crystal	case	theory	remark	energy of adsorption of the unreacted species (exothermic taken as negative) [eV]	reaction energy from separated reactants to separated products at the most favorable site found [eV]
α-cristobalite SiO$_2$(101) surface with 4.9 single silanol groups/nm²	reaction O-H* + ZrCp(NMe2)3 → O-Zr(NMe2)3* + CpH (first ligand exchange), 1.63 nm² surface cell	rev-vdW-DF2//r2SCAN+rVV10	not checked against measurements	-0.98	-0.91